Calculated properties

Q: What does HSE give for Cu$_2$SnS$_3$ (space group Cc) (+0.5% [001] uniaxial strain)?
A: The calculated bandgap energy is 0.5 eV.

Q: What does r²SCAN give for FePd2Cu (space group Fmmm)?
A: The magnetization M is 1.0 μB/atom.

Task: estimate the GGA-PBEsol result for CoInSn$_4$ (space group P4/mmm).
Answer: direction-averaged Drude plasma frequency 4.817 eV, intraband plasma energy for polarisation parallel to the basal plane 4.888 eV, bare c-axis plasma frequency ω$_p$,c 4.674 eV, direction-averaged ρλ 13.20 10⁻¹⁶ Ω m², in-plane ρλ product 13.59 10⁻¹⁶ Ω m² and ρ$_0$ × λ (∥ c) 12.50 10⁻¹⁶ Ω m²

Q: What does GGA-PBEsol give for KSr$_3$Zn$_2$ (space group P4mm)?
A: The room-temperature resistivity is 48 micro-ohm cm.